Simulation summary

1. Al2GaInSc8N12 (No. 2): DFT-PBE (remark: doubtful) mean electronic dielectric constant ε∞ 9.311, polarization-averaged long-wavelength refractive index 3.051